| Compound | Case | Functional | Remark | Electronic adsorption energy ΔE_ads, exothermic negative [eV] |
|---|---|---|---|---|
| CO adsorption on the bare tetragonal-phase SrTiO3(001) slab, SrO termination | 0.83 intact molecules per nm² | r2SCAN+rVV10 | the real surface's reconstruction is left out; a bond of the surface opens | -1.18 |